- Sn4P3 (tetratin triphosphide) (space group No. 166): r²SCAN nearest neighbours (Sn–P) 2.67 Å
- cuprite cuprous oxide, N–Na defect pair (N_O–Na_Cu): HSE06 (remark: shallow levels aren't counted) highest stable charge 0 e, lowest stable charge -1 e
- C2H6K3O8P (space group P-1), (010) surface, ending in O over K: r2SCAN+rVV10 surface energy 0.41 J/m²
- Ag2ZnSnS4 (silver zinc tin sulfide) (space group No. 121), Zn-on-Sn antisite defect (Zn_Sn): HSE06 (remark: further charges may be stable) transition level above valence band (0/-1) 0.25 eV, transition level below conduction band (0/-1) 1.09 eV, transition level above valence band (-1/-2) 0.75 eV, transition level below conduction band (-1/-2) 0.59 eV
- Mg3SeS2 (space group No. 71), vacant S site (Va_S): r2SCAN with HSE06 band edges (remark: further charges may be stable) unpaired electrons (charge +2) 0.00, unpaired electrons (charge +1) 1, unpaired electrons (charge 0) 0.00
- La2MgCo (space group C2/m), (001) surface, ending in La over Mg: r²SCAN tensile surface stress averaged over directions -0.2 N/m
- Ba2CaReO6(211) slab (space group No. 2), O-terminated, with O and Ba2CaReO2 beneath: r²SCAN tensile surface stress averaged over directions 0.2 N/m
- K2AuSb(110) slab (space group No. 63), terminated by half a plane of K, with Sb beneath, from the bulk band edges: r2SCAN+rVV10 electron affinity 1.37 eV